DFT results

GeSi3O8 (C2/m) (at 2 GPa) was studied in rigid-ion Morse (force field), where its volume equals 9 Å^3/atom.